Calculated properties

compound	system	method	remark	half the slab's total excess 2D stress perpendicular to the 5.01 Å lattice vector (tensile positive) [N/m]	absolute excess shear stress per surface along the 5.01 Å lattice vector [N/m]
unsupported (101) nanosheet comprising 8 cationic layers of orthorhombic Pca21-HfO2	polar axis c, with 5 H2O taken up on each face per 36 Å² cell	r²SCAN+rVV10	not checked against measurements; includes the effect of the field from its faces' net charge	-1.33	0.43